compound & space group & system & functional & remark & distance between the Ti-O neighbours that the load stretches most (at 45% tensile strain) [Å] \\
\hline
tetragonal O$_2$Ti & P4$_2$/mnm & rutile-type, pulled along [001] with all other stress components at zero & DFT-r2SCAN & past the first instability in r2SCAN & 2.447 \\